Calculated properties

Calculations on AgGaS2O8 in C2/m with r²SCAN yield a formation energy of -1.47 eV per atom. Calculations on Mg2ZnCdTe4 in I-4 with M05 yield a computed band gap of 3.61 eV. Calculations on the Si (010) surface in No. 11 (11.5 Å film, hydrogen-capped) with WC yield a computed smallest direct gap of 1.436 eV. Experimentally, bulk Si (diamond, Fd-3m) has a smallest direct gap of 3.4 eV (approximate). Calculations on the (10-10) surface of PtNi2Al3 in P-3m1 (3.6 Å film) with r²SCAN yield a work function of 4.32 eV.